DFT results

Task: estimate the r²SCAN on HSE06 geometries result for the Ti_Al-S_N associate in wurtzite aluminum nitride [P63mc, hexagonal] (charge +1, spin 1/2, about Cs symmetry, nucleus: N with 3 Al at 1.88 to 1.91 Å and 1 Ti at 1.91 Å, 1.91 Å from the atom with the most spin) (remark: in a test radical the isotropic part was over 25% off the all-electron value).
Answer: isotropic ¹⁴N hfcc -3.40 MHz and axial part b of the ¹⁴N hyperfine interaction (A∥ = a_iso + 2b) 0.15 MHz